Calculated properties

With r2SCAN+rVV10, we obtain for the etch step *WI3 + *I → WI4(g) (the W is an adatom, and takes I from the terrace) on W(110) with 3.5×10¹⁴ cm⁻² I adsorbed on the terrace (surface unit cell of 1.13 nm²) (remark: other bonds change too) a q_Bader(I, reacting atom) at the TS of -0.38 e.